Simulation summary

Task: estimate the RPBE//rev-vdW-DF2 result for Al(C<sub>2</sub>H<sub>5</sub>)<sub>3</sub>_ad on the Al<sub>3</sub>Sc(111) facet terminated by both Al and Sc and already bearing Cl adatoms at an areal density of 6.9 nm⁻² (A = 1.16 nm²) (remark: the same calculation in rev-vdW-DF2 missed its lab check on clean surfaces).
Answer: ΔE<sub>ads</sub> (negative for stable adsorption) 0.35 eV

Task: estimate the ωB97X-D3(BJ) result for gaseous SiMe(OMe)2 (name: dimethoxo(methyl)silicon).
Answer: Hirshfeld charge of the silicon atom 0.36 e, charge on the methyl ligand from Hirshfeld population analysis -0.05 e, Hirshfeld charge on each methoxy ligand -0.15 e, Hirshfeld N<sub>α</sub> − N<sub>β</sub> for the Si atom 0.70, methyl Hirshfeld spin population 0.10 and integrated Hirshfeld spin density on each methoxo ligand 0.1